Simulation summary

Formula & Space group & Functional & Result \\
\hline
MgSb2 & P21/c & r2SCAN+rVV10 & ρ_calc 4.18 g/cc; formation energy with respect to competing phases 124 meV per atom; cohesive energy (E_coh) 2.62 eV per atom \\
GeSbSe3 & R-3, #148 & Meep, on r2SCAN with the gap of HSE06 & 365 nm extinction ratio as a wire-grid polarizer 46.9 dB; transmittance of the wire-grid polariser at a wavelength of 365 nm 60 % \\
K2NaAgAl4S8 & P2_1/c, #14 & r2SCAN+rVV10 & formation energy -1.32 eV per atom \\
Fe5O6 & P21/c & r2SCAN+U & ρ_calc 5.56 g/cc; formation energy with respect to competing phases 50 meV per atom \\